Calculated properties

Formula  Space group  Functional  ΔHf [eV/atom]
HfCo3B  Pm-3m  MACE-MPA-0 (machine-learned potential)  -0.43
Sc3Ni2Cd  P4/mmm  rMS-RPBEl  -0.43